First-principles data

Li3GaP2 (Cmce) / r²SCAN / net magnetic moment 0.00 μB/atom
LiCdBi (Pnma) / r²SCAN+D4 / net magnetic moment 0.00 μB/atom
rock-salt SnTe (Fm-3m) / r²SCAN+rVV10 / net magnetic moment 0.00 μB/atom
BiCuNi2O6 (Pnma) / r²SCAN+U+rVV10 / net magnetic moment 0.60 μB/atom
ZnFeScO4 (P4_122) / r²SCAN+U / net magnetic moment 0.00 μB/atom
Ti3Co8ZnSi4 (Pm-3m) / r²SCAN / net magnetic moment 0.38 μB/atom
Fe7Al8 (C222_1) / r²SCAN / net magnetic moment 1.07 μB/atom
perovskite MgNi3C / r²SCAN (remark: the magnetic order is undecided) / net magnetic moment 0.11 μB/atom
YCoSi2 (P2_1/m) / r²SCAN / net magnetic moment 0.15 μB/atom
SnNb2O7 (Pnna) / r²SCAN+rVV10 / net magnetic moment 0.00 μB/atom
ScNbOSe3 (R-3m) / r²SCAN+rVV10 / net magnetic moment 0.00 μB/atom
LaBiPdS5 (Pmmn) / r²SCAN+rVV10 / net magnetic moment 0.00 μB/atom
EuTiCr3As5 (P63mc) / r²SCAN / net magnetic moment 1.00 μB/atom
Ti2SiN4 (R-3) / r²SCAN / net magnetic moment 0.00 μB/atom
LaGeO2(PO4) (P21/c) / r²SCAN+rVV10 / net magnetic moment 0.00 μB/atom
Sr3NiO4 (Pmmn) / r²SCAN+U / net magnetic moment 0.00 μB/atom
Li3Mg2Mo3O8 (I213) / r²SCAN+U / net magnetic moment 0.00 μB/atom
Mn2WN3 (Cm) / r²SCAN / net magnetic moment 0.00 μB/atom
CuAsF5 (P-1) / r²SCAN+rVV10 / net magnetic moment 0.00 μB/atom
B2 RuGa / r²SCAN / net magnetic moment 0.00 μB/atom
Si16C16HCl (P3m1) / r²SCAN / net magnetic moment 0.00 μB/atom
Zn3Be2O5 (Pmmm) / r²SCAN / net magnetic moment 0.00 μB/atom
BaAl2O4 (Pmmn) / r²SCAN / net magnetic moment 0.00 μB/atom
GeTe (R-3m) / vdW-DF-cx / net magnetic moment 0.00 μB/atom